rVV10 run on Mg2ZrRh4In [P4/mmm] finished: calculated VBM–CBM gap = 0.00 eV
MVS run on LuSF [P4/nmm] finished: calculated VBM–CBM gap = 2.08 eV
DSH run on cesium lithium zinc telluride (CsLiZnTe2) [I-4m2, tetragonal] finished: calculated VBM–CBM gap = 3.08 eV
HSE06 run on Sr2Ga3Ge [Pmm2], on the lattice of Sr2Al3Ge finished: calculated VBM–CBM gap = 0.00 eV
WC run on Hg4STe3 [Cm, monoclinic], keeping the Cd4STe3 lattice finished: calculated VBM–CBM gap = 0.00 eV
WC run on In2GeS [I-42d] finished: calculated VBM–CBM gap = 0.00 eV
M06-2X run on AlB4N5 [I-4m2], -2.25% biaxial strain in the (001) plane, other dimensions held finished: calculated VBM–CBM gap = 7.48 eV
revTPSS run on LaIrAs [I41md], +2% biaxial strain in the (100) plane finished: calculated VBM–CBM gap = 0.00 eV [experiment: unstrained LaIrAs (I41md): band gap 0 eV (a metal, no gap)]
HSE06 run on SnHfSiGeO7 [P1, triclinic], -2.4% uniaxial deformation along [001] finished: calculated VBM–CBM gap = 4.13 eV
r2SCAN run on cobalt nickel germanide (Co2NiGe2) [R3m, rhombohedral], +0.8% uniaxial deformation along [11-20] finished: calculated VBM–CBM gap = 0.00 eV
HSE06 run on ZrPtSn [F-43m], +3% uniaxial strain along [001], other dimensions held finished: calculated VBM–CBM gap = 1.22 eV
PBEsol run on α-Ta2C [P-3m1] finished: calculated VBM–CBM gap = 0.00 eV [experiment: band gap 0 eV (a metal, no gap)]
PBEsol run on zincblende CdSe, -3% uniaxial deformation along [110] finished: calculated VBM–CBM gap = 0.38 eV [experiment: unstrained CdSe (zincblende, F-43m): band gap 1.67 eV]
HSE06 run on CsKSeS [P3m1, trigonal] finished: calculated VBM–CBM gap = 2.19 eV
optB86b-vdW run on Nb4W2Mo3 intermetallic [P-3m1, trigonal] finished: calculated VBM–CBM gap = 0.00 eV
SCAN run on half-Heusler HfPtGe [F-43m], at 15 GPa finished: calculated VBM–CBM gap = 1.56 eV